{"compound": "V3NiP2", "space_group": "Pm", "method": "r²SCAN", "calculated energy band gap [eV]": 0.0}
{"compound": "monoclinic TmO(OH)", "method": "HSE06", "remark": "4f levels left out", "calculated energy band gap [eV]": 5.8}